{"compound": "Ti2NbCN2", "space_group": "Immm", "method": "PBE+D2", "density of states within about 0.4 eV of the Fermi energy [states/eV per atom]": 0.377}
{"compound": "Sr2TiRuO6", "space_group": "P4/mmm", "system": "neutral oxygen-site vacancy (next to 2 Ru), 30-atom cell", "method": "BLYP", "density of states within about 0.4 eV of the Fermi energy [states/eV per atom]": 0.530}
{"compound": "cubic Laves phase SrPd2", "space_group": "Fd-3m", "method": "r2SCAN", "density of states within about 0.4 eV of the Fermi energy [states/eV per atom]": 0.378}
{"compound": "HfReSi", "space_group": "P-62m", "system": "Ga substituting for Si (9-fold site), 16.7% Ga", "method": "AM05", "density of states within about 0.4 eV of the Fermi energy [states/eV per atom]": 0.409}
{"compound": "LaAuSb2", "space_group": "P4/nmm", "method": "LDA", "density of states within about 0.4 eV of the Fermi energy [states/eV per atom]": 0.294}
{"compound": "C15 ScNi2", "method": "PBEsol", "density of states within about 0.4 eV of the Fermi energy [states/eV per atom]": 0.806}
{"compound": "C15 CaAl2", "space_group": "Fd-3m", "system": "neutral Ca vacancy, 24-atom cell", "method": "LAK", "density of states within about 0.4 eV of the Fermi energy [states/eV per atom]": 0.498}
{"compound": "TaWCN", "space_group": "Cm", "method": "WC", "density of states within about 0.4 eV of the Fermi energy [states/eV per atom]": 0.108, "ΔH_mix relative to TaWN2 (Pmm2) and TaWC2 (Pmm2) [meV atom⁻¹]": -179.2}